Computed values

FeMnCu2O4 (space group No. 15); PBE+U; magnetic moment: 0.88 μB/atom
Al4CuMgO8 (space group No. 216); GGA-PBEsol; volume: 9.5 Å³/atom